Computed values

* KYCd2S4 (space group R3m): r²SCAN+rVV10 ρ 3.94 g/cm^3, energy above the convex hull of competing phases 15 meV atom⁻¹, cohesive energy 4.01 eV atom⁻¹
* HfNTe (space group C2/m): r²SCAN ρ 8.47 g/cm^3, energy above the convex hull of competing phases 34 meV atom⁻¹, cohesive energy 5.81 eV atom⁻¹, DOS at EF 0.26 per eV per atom
* SrLa6Mn4Fe3GaO24 (space group R3): HSE ρ 6.46 g/cm^3, energy above the convex hull of competing phases 20 meV atom⁻¹
* Ca5Ga6O14 (space group Cm): r²SCAN ρ 4.13 g/cm^3, energy above the convex hull of competing phases 4 meV atom⁻¹, cohesive energy 5.28 eV atom⁻¹